DFT results

According to transition-state theory on PBE0-D3(BJ) on r²SCAN+rVV10 geometries, one HF molecule in densified amorphous SiO₂ network (remark: not checked against measurements; the glass is a bond-switching model; may hold only below about 10^4 Pa; uncertain by an order of magnitude or more; a real film may be far more permeable; in some cells a lower path may be missing) has a log10 P (P in mol m⁻¹ s⁻¹ Pa⁻¹, dilute gas, 25 °C, median of 5 cells) of -28.0. At the transition-state theory on r²SCAN on r²SCAN+rVV10 geometries level, one CO2 molecule in Si₃₂C₁₆O₄₈H₃₂ supercell representing OSG (SiCOH) with one CH₂ bridge per three oxygen bridges (remark: not checked against measurements; the glass is a bond-switching model; uncertain by an order of magnitude or more; a real film may be far more permeable; in some cells a lower path may be missing) shows a log10 P (P in mol m⁻¹ s⁻¹ Pa⁻¹, dilute gas, 200 °C, median of 5 cells) of -23.1 and a log10 P (P in mol m⁻¹ s⁻¹ Pa⁻¹, dilute gas, 400 °C, median of 5 cells) of -20.7. At the transition-state theory on r²SCAN+rVV10 level, one H2O molecule in porous OSG (SiCOH) network of composition Si₂₇C₁₈O₄₅H₅₄ with three Si atoms for every two methyl groups (at the bottleneck in one periodic cell, closest contact 2.50 Å between H of the gas and H of the glass, opening centred 2.62 Å from the nearest atom of the undisturbed structure) (remark: this method missed its lab check on average over such films; the glass is a bond-switching model; one of the path's saddles is unconfirmed, so the barrier may be too low; uncertain by an order of magnitude or more; a real film may be far more permeable) shows a cell-specific log10 permeability (mol/(m s Pa), dilute gas, T = 200 °C) of -11.0 and a cell-specific log10 permeability (mol/(m s Pa), dilute gas, T = 400 °C) of -11.5. At the transition-state theory on r²SCAN+rVV10 level, one H2 molecule in hydrogenated amorphous carbon (a-C:H) with 36% H (modelled as C96H54) (at one cell's bottleneck, in a ring of 21 C atoms, centred 1.46 Å from the nearest atom of the undisturbed glass, closest contact H to H 1.82 Å) (remark: this method missed its lab check on average over such films; the glass is a bond-switching model; uncertain by an order of magnitude or more; a real film may be far more permeable) shows a cell-specific log10 permeability (mol/(m s Pa), dilute gas, T = 25 °C) of -24.9, a cell-specific log10 permeability (mol/(m s Pa), dilute gas, T = 200 °C) of -20.4 and a cell-specific log10 permeability (mol/(m s Pa), dilute gas, T = 400 °C) of -18.2. At the transition-state theory on PBE0-D3(BJ) on r²SCAN+rVV10 geometries level, one Kr atom in amorphous SiOCN with 11% H (modelled as Si40O40N18C10H14) (remark: not checked against measurements; the glass is a bond-switching model; uncertain by an order of magnitude or more; a real film may be far more permeable) shows a log10 P (P in mol m⁻¹ s⁻¹ Pa⁻¹, dilute gas, 200 °C, median of 5 cells) of -29.6 and a log10 P (P in mol m⁻¹ s⁻¹ Pa⁻¹, dilute gas, 400 °C, median of 5 cells) of -25.1. At the transition-state theory on r²SCAN on r²SCAN+rVV10 geometries level, one N2 molecule in B/P co-doped amorphous silica (3 B and 2 P per 14 Si, Si₂₈B₆P₄O₇₅ supercell) (remark: not checked against measurements; the glass is a bond-switching model; uncertain by an order of magnitude or more; a real film may be far more permeable) shows a log10 P (P in mol m⁻¹ s⁻¹ Pa⁻¹, dilute gas, 25 °C, median of 5 cells) of -36.0, a log10 P (P in mol m⁻¹ s⁻¹ Pa⁻¹, dilute gas, 200 °C, median of 5 cells) of -28.2, a log10 P (P in mol m⁻¹ s⁻¹ Pa⁻¹, dilute gas, 400 °C, median of 5 cells) of -24.2 and a log10 P (P in mol m⁻¹ s⁻¹ Pa⁻¹, dilute gas, 900 °C, median of 5 cells) of -20.0. At the transition-state theory on r²SCAN+rVV10 level, one HCl molecule in amorphous silicon oxycarbide with 9% C and no H (modelled as Si42C10O64) (at one cell's bottleneck, in a ring of 10 Si, 1 C and 9 O atoms, centred 2.32 Å from the nearest atom of the undisturbed glass, closest contact H to O 1.65 Å) (remark: not checked against measurements; the glass is a bond-switching model; may hold only below about 10^4 Pa; for the intact gas, which may also react with the glass; the top is approximate, as no saddle converged; uncertain by an order of magnitude or more; a real film may be far more permeable) shows a cell-specific log10 permeability (mol/(m s Pa), dilute gas, T = 25 °C) of -27.5. According to transition-state theory on r²SCAN+rVV10, one NH3 molecule in amorphous SiBCN with 8 at.% H (Si₂₈B₂₄N₅₄C₈H₁₀ model) (at the bottleneck in one glass model, encircled by 3 Si, 4 B, 1 C and 6 N atoms, centred 1.67 Å from the closest atom of the undistorted host, tightest contact 1.84 Å from guest H to host N) (remark: not checked against measurements; the glass is a bond-switching model; for the intact gas, which may also react with the glass; a lower path may be missing; uncertain by an order of magnitude or more; a real film may be far more permeable) has a cell-specific log10 permeability (mol/(m s Pa), dilute gas, T = 200 °C) of -34.2 and a cell-specific log10 permeability (mol/(m s Pa), dilute gas, T = 400 °C) of -28.8. According to transition-state theory on r²SCAN+rVV10, one HCl molecule in organosilicate glass (SiCOH) with CH3/Si = 1/3 (Si₃₀C₁₀O₅₅H₃₀ model) (at the migration bottleneck of one glass model, centred 1.02 Å from the nearest atom before gas insertion, tightest contact 1.89 Å from guest H to host O) (remark: not checked against measurements; the glass is a bond-switching model; uncertain by an order of magnitude or more; a real film may be far more permeable) has a cell-specific log10 permeability (mol/(m s Pa), dilute gas, T = 200 °C) of -20.4 and a cell-specific log10 permeability (mol/(m s Pa), dilute gas, T = 400 °C) of -18.8. At the transition-state theory on r²SCAN on r²SCAN+rVV10 geometries level, one NO molecule in Si₄O₅N₂ (amorphous) (remark: not checked against measurements; a learned potential made the glass; the search can miss sites where the gas takes an electron or reacts; uncertain by an order of magnitude or more; a real film may be far more permeable) shows a log10 P (P in mol m⁻¹ s⁻¹ Pa⁻¹, dilute gas, 25 °C, median of 5 cells) of -42.5, a log10 P (P in mol m⁻¹ s⁻¹ Pa⁻¹, dilute gas, 200 °C, median of 5 cells) of -32.5, a log10 P (P in mol m⁻¹ s⁻¹ Pa⁻¹, dilute gas, 400 °C, median of 5 cells) of -27.4 and a log10 P (P in mol m⁻¹ s⁻¹ Pa⁻¹, dilute gas, 900 °C, median of 5 cells) of -22.2.